A freestanding sheet of SnGeS2Se2 was studied in PBEsol, where its lowest optical phonon frequency at Γ (imaginary shown as negative) equals 75.93 1/cm.
Within r2SCAN, BaTeBr (Immm) (remark: doubtful) is found to have an orientationally averaged effective hole mass (harmonic average) of 1.049 m₀.